Calculated properties

compound; symmetry; case; method; remark; result; experiment
SmRu2; P63/mmc; (0001)-oriented surface, half a layer of Ru termination above Sm; r2SCAN; -; isotropic surface stress f (tensile positive) 1.2 N/m; -
Co2IrO6; P42/mnm; (110) surface, ending in O (out of 3 O) over 2 O (out of 3 O) and Co4Ir2O6; r²SCAN+U; -; calculated surface gap 0.00 eV; -
RbAuO; I4/mmm; (101)-oriented surface, half a layer of Rb termination above O, from the bulk band edges; r2SCAN; -; electron affinity (EA) 0.94 eV; -
rock-salt YBi; Fm-3m; v_Y^{0}, at the Y-rich extreme; r²SCAN+rVV10; -; ΔE_f without atomic relaxation 4.46 eV; -
HoHg; Pm-3m; (100) surface, ending in Hg over Ho; r2SCAN; -; E_vac − E_F 4.30 eV; -
Cu4NiSi2S7; P1; (-111)-oriented surface, S termination above Ni; r2SCAN; -; E_vac − E_F 5.80 eV; -
YbSe2; P4/nmm; -; r2SCAN; -; V/N 22.7 Å3/atom; -
Mg5Rh; C2/m; (20-1)-oriented surface, Mg termination above Mg and Mg; r2SCAN; -; E_vac − E_F 3.64 eV; -
NdCo2B2; I4/mmm; (001)-oriented surface, half a layer of Nd termination above B; r2SCAN; -; isotropic surface stress f (tensile positive) 1.6 N/m; -
Ba5SrAu5; C2/m; (001)-oriented surface, half a layer of Ba termination above BaAu; r2SCAN; -; outward shift δz of outer Ba atoms with respect to mid-slab -0.18 Å; -
La2Hf2O7 pyrochlore; -; Nd_La, under the most favorable growth conditions for the defect; r²SCAN with HSE06 band edges; further charges may be stable; formation energy ΔE_f with the Fermi level at the center of the bandgap 0.02 eV; -
AlSnSbO6; P-31c; Ga_Sn; r²SCAN with HSE06 band edges; further charges may be stable; "number of unpaired electrons per defect of charge 0 1; number of unpaired electrons per defect of charge -1 0.00"; -
BiSb3Te6; R-3m; N_Te, Wyck. 18h, x/a = 0.16, y/b = 0.84, z/c = 0.12; r²SCAN+rVV10 with HSE06 band edges; -; "charge-state transition level (−1/0) referenced to the VBM 0.00 eV; charge-state transition level (−1/0) under the CBM 0.52 eV"; -
Na2S2O7; P-1; (010)-oriented surface, O termination above O and Na, from the bulk band edges; r2SCAN; -; electron affinity (EA) 1.89 eV; -
c-Si; -; Na_i–Al_Si complex; HSE06; -; "pair binding energy (positive = bound) for Fermi energy at the valence band edge 0.62 eV; pair binding energy (positive = bound) for Fermi energy at mid-gap 0.62 eV; pair binding energy (positive = bound) for Fermi energy at the conduction band edge 0.62 eV; pair binding energy (positive = bound) for neutral pair from neutral constituents 1.76 eV"; -
ordered Hf0.875Ti0.125O2; P-1; (001)-oriented surface, 2 O termination above 2 Hf, 2 O, 2 O, 2 Hf and 2 O, from the bulk band edges; r2SCAN; -; electron affinity (EA) 3.50 eV; -
ordered Hg0.5Cd0.5O; C2/m; O_i, in equilibrium with the competing phases the host would decompose into; r²SCAN with HSE06 band edges; The perfect crystal gains by a distortion that a defect or a carrier set off in the larger supercell, so it is probably unstable at 0 K, and these numbers are for the undistorted form; "E_form at the VBM (q = +1) 2.45 eV; E_form at the VBM (q = 0) 2.34 eV; E_form at the VBM (q = -1) 4.33 eV; E_form at the VBM (q = -2) 6.32 eV"; -
zinc-blende GaP; F-43m; Ni on Ga's site; r²SCAN with HSE06 band edges; further charges may be stable; "charge-state transition level (−1/0) referenced to the VBM 0.67 eV; charge-state transition level (−1/0) under the CBM 1.60 eV; charge-state transition level (−2/−1) referenced to the VBM 1.62 eV; charge-state transition level (−2/−1) under the CBM 0.64 eV; charge-state transition level (−3/−2) referenced to the VBM 2.25 eV; charge-state transition level (−3/−2) under the CBM 0.02 eV"; GaP (F-43m): defect level above the valence band = 500 meV (for Ni, acceptor, Ni3+ (d7)), defect level below the conduction band = 0.82 eV (for Ni, acceptor, one of two levels), defect level above the valence band = 1.55 eV (for Ni, double acceptor (-/=)), defect level below the conduction band = 0.82 eV (for Ni, second acceptor, substitutional, DLTS and transient capacitance)
BiTi8O7; Cmmm; (130)-oriented surface, half a layer of Bi termination above O; r2SCAN; -; isotropic surface stress f (tensile positive) 0.9 N/m; -
CrThS3; Pnma; (001)-oriented surface, Th termination above 2 S, from the bulk band edges; HSE06; -; VBM depth below vacuum 4.63 eV; -
NiAs-type TiAs; -; v_As^{0}, at the As-rich extreme; r2SCAN; -; "ΔE_f without atomic relaxation 4.19 eV; change in total magnetic moment 0.0 μ_B"; -
Tb3Ru2Ge3; Cmcm; (010)-oriented surface, 2 Tb termination above 2 Ge; r2SCAN; -; outward shift δz of outer Tb atoms with respect to mid-slab -0.20 Å; -
Ag2Sn3Se4; C2/m; (110) surface, ending in Sn over AgSe, from the bulk band edges; r²SCAN+rVV10; -; electron affinity (EA) 4.30 eV; -
YPd2Al; P63/mmc; (10-11)-oriented surface, Al termination above Y; r2SCAN; -; E_vac − E_F 3.39 eV; -